## Ag, (0001)-cut slab, thickness ≈ 7 Å, Ni substituted for the outermost Ag
DFT (PBE) results
average nearest-neighbor distance: 2.684 angstrom
vertical distance between the top and bottom atoms: 4.166 angstrom
separation between a replacement atom and the closest atom in the rest of the thin film: 2.684 angstrom

## WZ AlAs(10-10) slab, 3.5-Å-thick slab
rSCAN results
electron affinity χ: 3.1 eV
measured: AlAs (F-43m): electron affinity 3.5 eV (300 K)

## FePd(11-20) slab in R-3m, 8.2-Å-thick slab
DFT (PBE) results
computed E<sub>gap</sub>: 0.0 eV

## Li<sub>2</sub>Ga(010) slab in Cmcm, 9.4-Å-thick slab
SCAN results
remark: doubtful: it includes the strain energy of another functional's geometry
surface energy σ: 1.3 J/m²

## ordered Ba<sub>0.5</sub>Sr<sub>0.5</sub>Cd in Fm-3m
LAK results
E<sub>form</sub>: -0.3 eV per atom

## θ-Al2Cu in I4/mcm, (100) surface, 15.2 Å film
DFT (r2SCAN) results
density of states N(E) averaged over approximately E<sub>F</sub> ± 0.2 eV: 0.346 states/eV per atom

## ordered NiSi<sub>0.25</sub>Ge<sub>0.75</sub> in Pm
DFT (PBE) results
average distance d<sub>avg</sub> from Ge to the 6 nearest atoms: 2.436 angstrom
average distance d<sub>avg</sub> from Si to the 6 nearest atoms: 2.377 angstrom

## ordered Sn<sub>0.5</sub>Ge<sub>0.5</sub>S<sub>0.25</sub>Se<sub>0.75</sub> in Pm
rev-vdW-DF2 results
average interlayer spacing: 11.26 angstrom

## Co<sub>3</sub>Ge<sub>2</sub>(11-20) slab in P-6m2, 5.8-Å-thick slab
DFT (PBE) results
density of states N(E) averaged over approximately E<sub>F</sub> ± 0.2 eV: 1.093 states/eV per atom
near-E<sub>F</sub> spin polarization: -51.59 %
maximum atom-resolved spin moment: 1.101 μB

## AuCu3-type LuGa<sub>3</sub>(111) slab, 12.2-Å-thick slab
DFT (PBE) results
density of states N(E) averaged over approximately E<sub>F</sub> ± 0.2 eV: 0.400 states/eV per atom

## ordered Hf<sub>0.8</sub>Ti<sub>0.2</sub>N in I4/mmm, substitutional Zr impurity at the Hf site (site 2 of 2), 1/20 substitution
DFT (PBEsol) results
lattice parameter a: 3.152 angstrom
lattice constant c: 22.30 angstrom
average of the 6 shortest interatomic distances from the doping site: 2.250 angstrom
relative change in volume per atom: 0.148 %

## CoNiCu(100) slab in I4mm, 6.2-Å-thick slab
DFT (PBE) results
remark: doubtful: it includes the strain energy of another functional's geometry
surface energy σ: 2.1 J/m²